DFT results

formula & space group & case & theory & remark & average volume per atom [Å3/atom] \\
\hline
FrCs3H4O4 & P1 & P1 site ordering, fraction of unlike pairs = 50% & r2SCAN & - & 18.9 \\
CaIrInSn & Cmc21 & under 2 GPa & LDA & - & 20.8 \\
V2Fe & I4/mmm & - & rMS-RPBEl & doubtful & 12.4 \\
CaCu2As2 & P4/nmm & - & r2SCAN & - & 17.6 \\